formula; space group; method; energy separation to the next valence band of the same spin [eV]
K₂Ac₂IrO₇; R3̄c; DFT-r2SCAN; 0.00